Simulation summary

Task: estimate the DFT (r2SCAN) result for monoclinic potassium erbium double tungstate.
Answer: modulus of rigidity (G) 44.5 GPa, E 117 GPa, negative ratio of transverse to axial strain 0.32, calculated density 7.51 g cm⁻³, K 105 GPa and universal anisotropy index (5G_V/GR + KV/KR − 6) 1.2

Q: What does r2SCAN+rVV10 give for TlNbOBr₄ (C2, #5)?
A: The modulus of rigidity (G) is 14.4 GPa, the E is 35.2 GPa, the negative ratio of transverse to axial strain is 0.23, the calculated density is 5.55 g cm⁻³, the K is 19.3 GPa and the universal anisotropy index (5G_V/GR + KV/KR − 6) is 0.76.